First-principles data

compound  symmetry  functional  energy of formation [eV per atom]  measured
Li2O2  C2/c, monoclinic  r²SCAN  -1.47  Li2O2 (P63/mmc): formation enthalpy -152.65 kcal/mol
SrCuSi  P63/mmc  r²SCAN  -0.39  -
K5Li5Sb2  R-3m, rhombohedral  r²SCAN  -0.44  -
CaY2Al2  Cmmm  r²SCAN  -0.31  -